{"formula": "CaAlAsO", "sg": "P63mc", "xc": "r²SCAN", "bulk-to-shear modulus ratio": 1.61, "longitudinal speed of sound [km/s]": 6.19, "S-wave velocity V_S [km/s]": 3.61, "v_m [km/s]": 4.01, "Debye temperature T_D [K]": 451, "minimum lattice thermal conductivity κ_min [W/(m·K)]": 1.1}
{"formula": "V4CSe5", "sg": "C2/m", "xc": "r²SCAN", "bulk-to-shear modulus ratio": 1.07, "longitudinal speed of sound [km/s]": 3.73, "S-wave velocity V_S [km/s]": 2.41, "v_m [km/s]": 2.64, "Debye temperature T_D [K]": 301, "minimum lattice thermal conductivity κ_min [W/(m·K)]": 0.69}
{"formula": "MgSbAsO6", "sg": "P-31c", "xc": "r²SCAN", "bulk-to-shear modulus ratio": 1.74, "longitudinal speed of sound [km/s]": 6.73, "S-wave velocity V_S [km/s]": 3.84, "v_m [km/s]": 4.26, "Debye temperature T_D [K]": 575, "minimum lattice thermal conductivity κ_min [W/(m·K)]": 1.6}
{"formula": "Sc3Mg2Al", "sg": "P4/mmm", "xc": "r²SCAN", "remark": "metallic, and in good metals electrons carry most of the heat", "bulk-to-shear modulus ratio": 1.65, "longitudinal speed of sound [km/s]": 6.35, "S-wave velocity V_S [km/s]": 3.68, "v_m [km/s]": 4.08, "Debye temperature T_D [K]": 435, "minimum lattice thermal conductivity κ_min [W/(m·K)]": 0.98}
{"formula": "MnBO3", "sg": "R-3", "xc": "r2SCAN+U", "bulk-to-shear modulus ratio": 1.98, "longitudinal speed of sound [km/s]": 8.11, "S-wave velocity V_S [km/s]": 4.46, "v_m [km/s]": 4.97, "Debye temperature T_D [K]": 707, "minimum lattice thermal conductivity κ_min [W/(m·K)]": 2.2}
{"formula": "ordered Nb2W0.5Mo0.5", "sg": "Cmmm", "xc": "r²SCAN", "remark": "metallic, and in good metals electrons carry most of the heat", "bulk-to-shear modulus ratio": 4.26, "longitudinal speed of sound [km/s]": 5.09, "S-wave velocity V_S [km/s]": 2.15, "v_m [km/s]": 2.43, "Debye temperature T_D [K]": 281, "minimum lattice thermal conductivity κ_min [W/(m·K)]": 0.79}
{"formula": "La6Al2SiS14", "sg": "P3", "xc": "r²SCAN", "bulk-to-shear modulus ratio": 1.96, "longitudinal speed of sound [km/s]": 4.99, "S-wave velocity V_S [km/s]": 2.75, "v_m [km/s]": 3.07, "Debye temperature T_D [K]": 319, "minimum lattice thermal conductivity κ_min [W/(m·K)]": 0.71}
{"formula": "YPt4B", "sg": "P6/mmm", "xc": "r²SCAN", "remark": "metallic, and in good metals electrons carry most of the heat", "bulk-to-shear modulus ratio": 2.89, "longitudinal speed of sound [km/s]": 4.43, "S-wave velocity V_S [km/s]": 2.15, "v_m [km/s]": 2.42, "Debye temperature T_D [K]": 285, "minimum lattice thermal conductivity κ_min [W/(m·K)]": 0.76}
{"formula": "SrCaIrGa", "sg": "R3m", "xc": "r2SCAN+rVV10", "remark": "metallic, and in good metals electrons carry most of the heat", "bulk-to-shear modulus ratio": 3.01, "longitudinal speed of sound [km/s]": 2.96, "S-wave velocity V_S [km/s]": 1.42, "v_m [km/s]": 1.60, "Debye temperature T_D [K]": 153, "minimum lattice thermal conductivity κ_min [W/(m·K)]": 0.33}
{"formula": "Ni(VO)2(PO4)2·4H2O", "sg": "I4/m", "xc": "r2SCAN+U", "bulk-to-shear modulus ratio": 2.30, "longitudinal speed of sound [km/s]": 6.58, "S-wave velocity V_S [km/s]": 3.45, "v_m [km/s]": 3.86, "Debye temperature T_D [K]": 541, "minimum lattice thermal conductivity κ_min [W/(m·K)]": 1.7}
{"formula": "CaCoSnO4", "sg": "Imma", "xc": "r2SCAN+U", "bulk-to-shear modulus ratio": 4.00, "longitudinal speed of sound [km/s]": 5.99, "S-wave velocity V_S [km/s]": 2.59, "v_m [km/s]": 2.93, "Debye temperature T_D [K]": 369, "minimum lattice thermal conductivity κ_min [W/(m·K)]": 1.1}
{"formula": "KMn(CO3)F", "sg": "P-6c2", "xc": "r2SCAN+U", "bulk-to-shear modulus ratio": 2.54, "longitudinal speed of sound [km/s]": 5.15, "S-wave velocity V_S [km/s]": 2.62, "v_m [km/s]": 2.93, "Debye temperature T_D [K]": 365, "minimum lattice thermal conductivity κ_min [W/(m·K)]": 1.0}